Calculated properties

At the PBEsol level, monoclinic Zn4Ag4ScYSr2 (C2/m) ([001]–[010] shear strain: +3.38%) shows a near-Fermi-level density of states (DOS, window half-width ≈ 0.4 eV) of 0.723 states/eV per atom, an elastic strain energy of 1.364 meV atom⁻¹ and a shear stress of 0.652 GPa. At the r²SCAN level, MoCu8 (I4/mmm) shows a near-Fermi-level density of states (DOS, window half-width ≈ 0.2 eV) of 0.458 states/eV per atom. According to PET-OMat-S (machine-learned potential), tetragonal Ni2BeSi (P4/mmm) has a lowest optical phonon frequency at Γ (imaginary shown as negative) of 149.1 cm⁻¹. At the rSCAN level, monoclinic SnV3O8 (P2) (+2.25% isotropic strain within the (100) plane) shows a calculated energy gap of 0.00 eV. At the LDA level, tetragonal PtZrO4 (I41md) (remark: doubtful: it includes the strain energy of another functional's geometry) shows a formation enthalpy of -2.27 eV per atom. According to PBEsol, Mn2Ru4SiGe (P4/mmm) (on the lattice of Mn2Co4SiGe) has a mean nearest-neighbour distance of 2.420 Å and a mean bond length between the Ru site and its 14 nearest neighbours of 2.589 Å. According to PBEsol, orthorhombic ordered Co2Si0.5Ge0.5 (Pmc21) has a cell length a of 3.716 Å, a length of lattice vector b of 7.057 Å, a c-axis lattice parameter of 4.882 Å, a crystal density of 8.728 g/cm^3 and a mean nearest-neighbour distance of 2.306 Å. At the HSE12s level, orthorhombic MoNbTaZrS8 (Pmm2) shows a magnetic moment per atom of 0.10 μB per atom. At the PBEsol level, monoclinic MnLi2Br5 (Cm) shows a maximum site-projected spin moment of 3.619 μ_B. According to PBEsol, ilmenite-type TiZnO3 (R-3) (uniaxially strained by -1% along [0001]) (remark: doubtful) has an electron band mass of 3.19 m_0. At the r²SCAN level, monoclinic La4As2SSe2 (C2/m) shows a minimum distance from S to its nearest neighbors of 2.841 Å and a distance from sulfur to the furthest atom in its first coordination sphere of 2.841 Å. According to optPBE-vdW, Hf2Re3Fe (R-3m) (on the lattice of Hf2Mn3Fe) has a near-Fermi-level density of states (DOS, window half-width ≈ 0.2 eV) of 1.038 states/eV per atom, a DOS spin polarization near EF of -5.36 % and a maximum site-projected spin moment of 1.258 μ_B. According to PBEsol, Zr4InGaC2 (R-3m) has a B0 of 131 GPa. At the r²SCAN level, monoclinic SnHf2O (Cc) shows a B0 of 135 GPa. At the HSEsol level, hexagonal InNi3 (uniaxial strain ∥ [0001]: -2.4%, transverse dimensions constant) shows a near-Fermi-level density of states (DOS, window half-width ≈ 0.2 eV) of 0.378 states/eV per atom, a DOS spin polarization near EF of -26.87 % and a maximum site-projected spin moment of 0.609 μ_B. At the PET-OMat-S (machine-learned potential) level, tetragonal Al3NiCo4 (P4mm) (remark: without LO-TO splitting) shows an ω_max(Γ) of 387 cm⁻¹.